Simulation summary

Formula	Space group	System	Method	e²qQ/h for ⁶⁹Ga [MHz]	Voronoi atomic spin population ρ [electrons]
wurtzite GaN	P63mc	Ge on Ga's site next to Mn on Ga's site, charge +1, spin 2, about C1 symmetry, nucleus: Ga with 4 N at 1.94 to 1.95 Å, 3.16 Å from the atom with the most spin	DD-PBE0 on HSE06 geometries	2.92	0.012